formula, case, functional, remark, result
Si–O bond cleavage at SiF₂-O in the SiF₂O(SiH₂O) ring (a cluster model of strained SiO₂) by H₃PO₄ in aqueous solution, "explicit solvation by 3 further H2O, 1 mol dm⁻³ etchant, by an associative mechanism", ωB97M-V/C-PCM//B3LYP-D4, "this method missed its lab check; in ωB97M-V/SMD it lies below a neighboring minimum, so is no barrier from that side", "G_rel of the 4th TS (H transfer, 25 °C, zero at separated reactants) -17.8 kJ/mol"
cleavage of the Si-N bond in Si(NH₂)F₂-NHSiH₃ (Si3N4 cluster model) by aqueous HF in the presence of HCl, "associative reaction path, 1 M etchant as a preformed complex, 3 added explicit waters", DLPNO-CCSD(T)/CBS//B3LYP-D4 plus ωB97M-V/SMD solvation, this method missed its lab check, "ΔG(TS4) vs. separated reactants (Si-N breaks, H transfer, 25 °C) -53.4 kJ/mol; relative free energy of the product complex (PC) at 25 °C, with the sum of the isolated reactants set to zero -120.7 kJ/mol"
the aqueous cleavage of the Si-N bond of SiF3-N(SiH3)2 (a cluster model of silicon nitride) by HF, "1 further explicit water, etchant at 1 mol/L, associative path", LC-ωPBE-D3(BJ)/SMD//B3LYP-D4, "this method missed its lab check; no saddle was found, so a constrained structure stands in for it", free energy of the Si–N bond-breaking transition state TS4 relative to the isolated reactants at 25 °C 7.2 kJ/mol
wet-etch step in which HF₂⁻(aq) breaks the Si-Si bond of SiF₃-Si(SiH₃)₂GeH₃ (cluster model of SiGe), "explicit solvation by 3 further H2O, 1 mol dm⁻³ etchant, by an associative mechanism", LC-ωPBE-D3(BJ)/SMD//B3LYP-D4, "this method missed its lab check; in ωB97M-V/SMD it lies below a neighboring minimum, so is no barrier from that side", "G_rel of the 4th TS (H transfer, 25 °C, zero at separated reactants) 13.1 kJ/mol"
the aqueous cleavage of the Si-Si bond of SiHF2-SiH3 (a cluster model of silicon) by HF2⁻ with NH4⁺, "3 further explicit waters, etchant at 1 mol/L, its parts already together, associative path", LC-ωPBE-D3(BJ)/SMD//B3LYP-D4, "this method missed its lab check; in ωB97M-V/SMD it lies below a neighboring minimum, so is no barrier from that side", Gibbs free energy of the fourth transition state (2 H transfers) relative to the separated reactants at 25 °C 46.6 kJ/mol
the aqueous cleavage of the Ti-O bond of TiF3-OSi(OH)3 (a cluster model of a silicate of Ti) by HF2⁻, "3 further explicit waters, etchant at 1 mol/L, a path on which the metal first binds the new group", LC-ωPBE-D3(BJ)/SMD//B3LYP-D4, "this method missed its lab check; includes the metal's uptake of water; the metal may hold too few waters; forms with a further bridge, which can be much lower, were left out", "free energy of the Ti–O bond-breaking transition state TS4 relative to the isolated reactants at 25 °C -44.5 kJ/mol; relative free energy of the product complex (PC) at 25 °C, with the sum of the isolated reactants set to zero -75.1 kJ/mol"
"the aqueous cleavage of the Zn-O bond of Zn(OH)(H2O)2-OZn(OH)(H2O)2 (a cluster model of an oxide of In, Ga, Zn or Sn, such as IGZO or ITO) by two HF", "3 further explicit waters, etchant at 1 mol/L, its parts already together, a path on which the metal first binds the new group", r²SCAN-D4/SMD//B3LYP-D4, "this method missed its lab check; in ωB97M-V/SMD it lies below a neighboring minimum, so is no barrier from that side; includes the metal's uptake of water; the metal may hold too few waters; forms with a further bridge, which can be much lower, were left out", free energy of the Zn–O bond-breaking transition state TS4 relative to the isolated reactants at 25 °C -42.2 kJ/mol
aqueous-phase acidic hydrolysis of the silicon–nitrogen bond by H₃O⁺ in silicon nitride modeled as the SiF₃-N(SiH₃)₂ cluster, "explicit solvation by 2 further H2O, 1 mol dm⁻³ etchant, by an associative mechanism", ωB97M-V/C-PCM//B3LYP-D4, this method missed its lab check, "free energy of the Si–N bond-breaking transition state TS4 relative to the isolated reactants at 25 °C 49.1 kJ/mol; relative free energy of the product complex (PC) at 25 °C, with the sum of the isolated reactants set to zero -16.6 kJ/mol"
"aq. Br₂ oxidation of Cd(OH)(H₂O)₂-SH (Cd-S bond, CdS cluster model)", "stepwise oxidation mechanism, 3 additional explicit waters, etchant concentration 1 mol/L", ωB97M-V/C-PCM//B3LYP-D4, this method missed its lab check; includes the metal's uptake of water; the metal may hold too few waters, "Gibbs energy of the fourth transition state relative to the separated reactants (Cd-O forms and Cd-S breaks, 25 °C) -151.6 kJ/mol; relative free energy of the product complex (PC) at 25 °C, with the sum of the isolated reactants set to zero -172.1 kJ/mol"
the aqueous cleavage of the Si-Si bond of SiF3-SiH(SiH3)2 (a cluster model of silicon) by F⁻, "3 further explicit waters, etchant at 1 mol/L, associative path", ωB97M-V/C-PCM//B3LYP-D4, "this method missed its lab check; in ωB97M-V/SMD it lies below a neighboring minimum, so is no barrier from that side", Gibbs free energy of the fourth transition state (2 H transfers) relative to the separated reactants at 25 °C 1.8 kJ/mol
attack of HF₂⁻ on SiF₃-C(SiH₃)₃ (a cluster representing SiC or SiCO) with Si–C cleavage in water, "explicit solvation by 3 further H2O, 1 mol dm⁻³ etchant, by an associative mechanism", r²SCAN-D4/SMD//B3LYP-D4, "this method missed its lab check; in ωB97M-V/SMD it lies below a neighboring minimum, so is no barrier from that side", Gibbs free energy of the fourth transition state (2 H transfers) relative to the separated reactants at 25 °C 55.0 kJ/mol
wet-etch step in which aqueous HF₂⁻ breaks the V-O bond of the V₂O₅ cluster model VO(OH)₂-OVO(OH)₂, "3 additional explicit waters, etchant concentration 1 mol/L, via initial coordination of the entering group to the metal", PBE0-D3(BJ)/SMD//B3LYP-D4, "this method missed its lab check; includes the metal's uptake of water; the metal may hold too few waters; forms with a further bridge, which can be much lower, were left out", "free energy of the V–O bond-breaking transition state TS4 relative to the isolated reactants at 25 °C 14.6 kJ/mol; relative free energy of the product complex (PC) at 25 °C, with the sum of the isolated reactants set to zero -10.7 kJ/mol"
Si(NH₂)₂–NH linkage (Si–N) in the cyclic silicon nitride cluster Si(NH₂)₂NH(SiH₂NH)₃ cleaved by water in aqueous solution, "associative pathway in pure water, 3 extra explicit H2O", PBE0-D3(BJ)/SMD//B3LYP-D4, this method missed its lab check, "free energy of the Si–N bond-breaking transition state TS4 relative to the isolated reactants at 25 °C 27.8 kJ/mol; relative free energy of the product complex (PC) at 25 °C, with the sum of the isolated reactants set to zero -35.6 kJ/mol"
the aqueous cleavage of the Si-N bond of Si(NH2)2(OH)-NHSiH3 (a cluster model of silicon nitride) by H3PO4 with H3O⁺, "3 further explicit waters, etchant at 1 mol/L, its parts already together, associative path", r²SCAN-D4/SMD//B3LYP-D4, "this method missed its lab check; no saddle was found, so a constrained structure stands in for it", free energy of the Si–N bond-breaking transition state TS4 relative to the isolated reactants at 25 °C -41.2 kJ/mol
"reaction Si(OH)₃-OHf(OH)₃ + H₃PO₄ (aqueous Si–O cleavage, Hf silicate cluster model)", "explicit solvation by 3 further H2O, 1 mol dm⁻³ etchant, by an associative mechanism", r²SCAN-D4/SMD//B3LYP-D4, "this method missed its lab check; includes the metal's uptake of water; the metal may hold too few waters; forms with a further bridge, which can be much lower, were left out", free energy of the Si–O bond-breaking transition state TS4 relative to the isolated reactants at 25 °C 0.9 kJ/mol
wet-etch reaction in which aqueous HF₂⁻ breaks the Si-Si bond of silicon modeled as a SiF₃-Si(OH)₃ cluster, "explicit solvation by 3 further H2O, 1 mol dm⁻³ etchant, by an associative mechanism", r²SCAN-D4/SMD//B3LYP-D4, this method missed its lab check, "Gibbs free energy of the fourth transition state (2 H transfers) relative to the separated reactants at 25 °C 18.0 kJ/mol; relative free energy of the product complex (PC) at 25 °C, with the sum of the isolated reactants set to zero -187.9 kJ/mol"